DFT results

At the PBEsol level, Sr4Pd5P5 [Cmcm] shows a vF,rms of 0.48 ×10⁶ m/s, a logarithmic average phonon frequency ω_log of 17 meV, a ħω̄_2 of 21 meV, an EPC constant λ × second moment of the phonon energy ⟨ω²⟩ of 160 meV², a phonon energy at which the cumulative electron-phonon coupling λ(ω) reaches half its total of 16 meV and a maximum phonon energy of 46 meV. At the r2SCAN level, rhombohedral boron carbide [R3̄m] shows an average frequency weighted by the B partial VDOS of 739 cm-1 and an average frequency weighted by the C partial VDOS of 786 cm-1. According to r2SCAN, Na₄P₃ [Cmcm] has an average frequency weighted by the Na partial VDOS of 150 cm-1 and an average frequency weighted by the P partial VDOS of 224 cm-1. According to r²SCAN+U, Mg₃ZnV₈O₁₆ [C2] (absolute temperature 300 K) has a third-order force as a percentage of the second-order force for classical thermal displacements of 16, a Γ_4ph as a percentage of Γ_total for heat-carrying phonons of 3 and a percentage of κ_lat carried by phonon coherences of 2. According to r2SCAN, BiTa₇O₁₉ [P6̄c2] has an average on-site force constant of Bi of 132 N/m, an average on-site force constant of Ta of 483 N/m and an average on-site force constant of O of 242 N/m. According to HSE06 + spin-orbit coupling, Ag₂CdSiSe₃S [Cm] has a thermopower S (undoped, T = 900 K) of -593 μV K⁻¹. According to r²SCAN+rVV10, Bi₂ZnF₁₂ [P1̄] has an rms displacement of Bi along the a axis at 298 K of 0.102 Å, an rms displacement of Bi along the b axis at 298 K of 0.099 Å, a square root of the c-axis mean-square displacement (MSD) of Bi at 298 K of 0.108 Å, an rms displacement of Zn along the a axis at 298 K of 0.110 Å, an rms displacement of Zn along the b axis at 298 K of 0.104 Å and a square root of the c-axis mean-square displacement (MSD) of Zn at 298 K of 0.119 Å. At the r²SCAN+rVV10 level, C₈H₂₂Al₂F₂N₂O₈P₂ [P1̄] shows an average frequency weighted by the N partial VDOS of 796 cm-1, an average frequency weighted by the H partial VDOS of 1694 cm-1, an average frequency weighted by the Al partial VDOS of 488 cm-1, an average frequency weighted by the C partial VDOS of 795 cm-1, an average frequency weighted by the P partial VDOS of 649 cm-1 and an average frequency weighted by the O partial VDOS of 518 cm-1. According to r2SCAN, Ca₆Mg₂O [Fm3̄m] has a maximum phonon energy of 32 meV. According to r²SCAN+rVV10, Ba₂BeP₂ [Ibam] (absolute temperature 300 K) has a κ_lat of 3.2 W/m·K, an isotope-pure lattice thermal conductivity (LTC) of 3.2 W/m·K, a lattice thermal conductivity including grain-boundary scattering (100 nm grains) of 2.2 W/m·K, a thermal diffusivity α (lattice only) of 2.2 mm²/s, a CV/V of 1.42 MJ/(m³ K) and a heat-capacity-weighted anharmonic linewidth (% of frequency) of 2.0. At the r²SCAN+U level, huanghoite-(Ce) (BaCe(CO₃)₂F) shows an E_above_hull of 2 meV atom⁻¹ and a density of 4.87 g/cm^3. In experiments on BaCe(CO3)2F (R-3m), the density is 4.67 g/cm³ (huanghoite, natural mineral, mixed rare earths). According to r2SCAN, gugiaite (Ca₂BeSi₂O₇) has a phonon frequency ω of the mode with the highest Raman intensity of 911 cm-1, an area percentage of the strongest Raman peak of 35, a Raman scattering efficiency S of the strongest mode of 28 ×10⁻⁹ per cm per sr, a total Raman scattering efficiency of 80 ×10⁻⁹ per cm per sr and a directionally averaged high-frequency permittivity of 2.85.